DFT results

KNb₀.₅Sb₀.₅O₃/KNbO₃, pseudomorphic on KNb₀.₅Sb₀.₅O₃(001) was studied in a dielectric-dependent hybrid + spin-orbit coupling, where its ΔE_v (KNb₀.₅Sb₀.₅O₃ relative to KNbO₃) equals -0.444 eV, its calculated E_g(KNb₀.₅Sb₀.₅O₃) equals 4.527 eV and its calculated E_g(KNbO₃) equals 2.909 eV.

Within a dielectric-dependent hybrid + spin-orbit coupling, AgTa₀.₇₅Nb₀.₂₅O₃/Sr₀.₅Ca₀.₅Hf₀.₂₅Sn₀.₇₅O₃, pseudomorphic on SrTiO₃(001) is found to have a ΔE_v (AgTa₀.₇₅Nb₀.₂₅O₃ relative to Sr₀.₅Ca₀.₅Hf₀.₂₅Sn₀.₇₅O₃) of 1.374 eV, a calculated E_g(AgTa₀.₇₅Nb₀.₂₅O₃) of 2.912 eV and a calculated E_g(Sr₀.₅Ca₀.₅Hf₀.₂₅Sn₀.₇₅O₃) of 5.847 eV.

In0.5Al0.5P/Ge on Ge(110) was studied in HSE06 + spin-orbit coupling, where its ΔE_v (In₀.₅Al₀.₅P relative to Ge) equals -1.332 eV, its calculated E_g(In₀.₅Al₀.₅P) equals 2.166 eV and its calculated E_g(Ge) equals 0.716 eV.

Within HSE06 + spin-orbit coupling, InP/Zn₀.₁₈₇₅Cd₀.₃₁₂₅Mg₀.₅Se, pseudomorphic on InP(110) is found to have a ΔE_v (InP relative to Zn₀.₁₈₇₅Cd₀.₃₁₂₅Mg₀.₅Se) of 0.843 eV, a calculated E_g(InP) of 1.384 eV and a calculated E_g(Zn₀.₁₈₇₅Cd₀.₃₁₂₅Mg₀.₅Se) of 2.511 eV.